First-principles data

Crystal, Space group, Theory, Result
TlUSe3, C2/m, r2SCAN+rVV10, shortest U–Se distance 2.61 Å; shortest Tl–Se distance 3.04 Å
EuAl4S7, Pmn21, r²SCAN, shortest Al–S distance 2.22 Å; shortest Eu–S distance 3.01 Å